First-principles data

Compound  Symmetry  Method  Remark  Magnetic moment [μB/atom]
Ti2WReN4  P-6m2  DFT (r2SCAN)  -  0.00
MnCrNbO6  P312  DFT (r2SCAN)  -  0.00
hexagonal S3Se3V2W  P6_3cm  r2SCAN+rVV10  -  0.00
hexagonal Au5Ba  P6/mmm  DFT-PBEsol  -  0.00
cubic Nb2WZr  Fm-3m  DFT-PBEsol  -  0.00
trigonal Al14Ge2La6Sb19Sn18  P-3m1  DFT (r2SCAN)  -  0.00
hexagonal ordered PdTe0.5Se0.5  P-6m2  DFT (r2SCAN)  -  0.00
hexagonal Si2Te3  P6_3/mmc  vdW-DF-cx  -  0.00
BaGdO3  R-3c  DFT (r2SCAN)  -  1.20
cubic Ta2TiW  Fm-3m  DFT (r2SCAN)  the magnetic order is undecided  0.00
orthorhombic Ni8Pt  Immm  DFT (r2SCAN)  -  0.72
Na3MgFe2(PO4)3  C2/c  r2SCAN+U  -  0.00
trigonal O2SrZn  P3m1  DFT (r2SCAN)  -  0.00
cubic AlNi2Ti3  Fd-3m  DFT-PBEsol  -  0.00
ScZrNi4B4C2  P4mm  DFT (r2SCAN)  -  0.00
monoclinic COY3  C2/m  DFT (r2SCAN)  -  0.00
cubic CaCo2H6La  Fm-3m  DFT (r2SCAN)  -  0.00
orthorhombic FLaP2Si  Pca2_1  DFT (r2SCAN)  -  0.00
Sn3GeO4  P4mm  DFT (r2SCAN)  -  0.00
rhombohedral Ca3In4La  R-3m  DFT (r2SCAN)  -  0.00
TlBi  Pm-3m  DFT (r2SCAN)  -  0.00
orthorhombic Ag3PTe4  Pmn2_1  r2SCAN+rVV10  -  0.00
orthorhombic PbS  Cmcm  optB86b-vdW  -  0.00
monoclinic PbSbTe3  Cm  DFT (r2SCAN)  -  0.00
Na6Cu3Ti2GeO12  C2/m  r2SCAN+U  the magnetic order is undecided  0.12
orthorhombic ordered Na0.5Li1.5BeF4  Ima2  DFT (r2SCAN)  -  0.00
monoclinic Ge4Ir3Ni  Pm  DFT (r2SCAN)  -  0.00
tetragonal Hf3O16V4  I-42d  r2SCAN+U  -  0.00
tetragonal BiRa4Sn  P4/mmm  DFT (r2SCAN)  -  0.15
rhombohedral O6RhScSr3  R-3c  DFT (r2SCAN)  -  0.00
Sr4TiMo3O12  P4/mmm  DFT (r2SCAN)  -  0.00
MnHf4S8  F-43m  r2SCAN+rVV10  -  0.00